Simulation summary

We ran r2SCAN on ordered Zr0.5Ti0.5SnO3 (0001) (R3, no. 146) and found that its surface energy is 0.03 J/m2. We ran r²SCAN+rVV10 on lithium gallium sulfide (I-42d, no. 122) and found that its energy of formation is -1.19 eV/atom. When NbWB (010) (Cmcm, no. 63) is calculated with r2SCAN, the work function is 5.06 eV. We ran r²SCAN+D4 on Ga2CrTe3 (R3m, no. 160) (remark: the magnetic order is undecided) and found that its net moment is 0.00 μB/atom. We ran r2SCAN on lithium dichromate (C2/c, no. 15) and found that its density is 2.69 g/cm³, its energy above competing phases is -7 meV/atom and its cohesive energy is 4.71 eV/atom. When Rb2AgVSe4 (012) (Fddd, no. 70) is calculated with r²SCAN+rVV10, the surface energy is 0.28 J/m2. We ran the study of adsorption in BEEF-vdW (on RPBE's structures) on Nb8O9N7 (-121) (P1, no. 1) and found that its spread of the adsorption energy of CO over BEEF-vdW's ensemble is 0.11 eV. When Nb2ZnN (001) (Cmcm, no. 63) is calculated with r2SCAN, the surface energy is 1.90 J/m2. We ran r2SCAN on Ti5C4As (P6_3/mmc, no. 194) and found that its net moment is 0.00 μB/atom. We ran HSE06 on Cs4TlPb2SbF12 (R-3, no. 148) and found that its calculated band gap is 4.43 eV. When ScHf4Ir2Cu3Sn2Ge3 (C2, no. 5) is calculated with r2SCAN, the density is 10.45 g/cm³, the energy above competing phases is 69 meV/atom and the cohesive energy is 5.51 eV/atom. When TlCd2O2(BO3) (C2/m, no. 12) is calculated with r2SCAN, the net moment is 0.00 μB/atom.